Computed values

Within hybrid DFT (HSE06), BaB4O7 (barium tetraborate) (#31) is found to have a volume per atom of 8.8 Å³/atom.